Calculated properties

Crystal, Case, Functional, Remark, C_Q(¹⁷O) [MHz], Quadrupolar asymmetry parameter ηQ
amorphous phase of InGaZnO4 (270 K/ps quench), "O atom (bonded to 2 In and 1 Ga; 3.90 Å from the defect) at interstitial H (charge -1; as a hydroxyl; nearest metals Zn at 2.2 Å, Zn at 2.3 Å, In at 2.5 Å, In at 2.6 Å and In at 2.7 Å)", DFT (r2SCAN), "such values missed their lab check; a learned potential made the glass; metals trap two of the electrons, and in HSE06 such forms are almost never as stable as charge +1; includes a lasting rearrangement of the glass", 5.26, 0.75
amorphous In-Ga-Zn oxide (In:Ga:Zn = 2:1:1), "O atom (bonded to 1 In, 1 Ga and 2 Zn; 3.06 Å from the defect) at an O vacancy (charge +2; the missing O was bonded to 1 In, 2 Ga and 1 Zn; nearest metals Ga at 2.1 Å, Ga at 2.2 Å, In at 2.7 Å, Ga at 3.0 Å and Zn at 3.1 Å)", DFT (r2SCAN), such values missed their lab check; a learned potential made the glass; includes a lasting rearrangement of the glass, -3.24, 0.08
"amorphous mixed oxide of indium, gallium and zinc in the atomic proportions 3:1:2", "O atom (bonded to 2 In and 1 Ga at 1.85 to 2.12 Å), quenched sample no. 1, free of defects", DFT (r2SCAN), such values missed their lab check; a learned potential made the glass, 5.05, 0.32
"amorphous mixed oxide of indium, gallium and zinc in the atomic proportions 5:1:6", "O atom (bonded to 2 In and 2 Zn; 2.98 Å from the defect) at an O vacancy (charge +2; the missing O was bonded to 3 In and 1 Zn; nearest metals In at 2.4 Å, In at 2.5 Å, Zn at 2.7 Å, In at 2.9 Å and Zn at 3.1 Å)", DFT (r2SCAN), such values missed their lab check; a learned potential made the glass, -2.28, 0.49